DFT results

| crystal | space group | functional | result |
|---|---|---|---|
| BaSrGa4 | P6/mmm | DFT-r2SCAN | unscreened plasma energy of the conduction electrons 3.40 eV; lowest of the three principal unscreened plasma energies 1.75 eV; energy of the lowest plasmon mode 2.19 eV; transparency bandwidth above the plasmon resonance 0.00 eV; plasmonic quality factor −ε1/ε2 at 633 nm 0.33; fraction of incident sunlight absorbed by an opaque specimen 53 % |
| tetragonal Ag1 In8 Li2 | P4/mmm, tetragonal | DFT-r2SCAN | unscreened plasma energy of the conduction electrons 6.95 eV; lowest of the three principal unscreened plasma energies 6.70 eV; energy of the lowest plasmon mode 11.06 eV; plasmonic quality factor −ε1/ε2 at 633 nm 1.7; fraction of incident sunlight absorbed by an opaque specimen 16 %; daylight transmittance of a 10 nm film 18 % |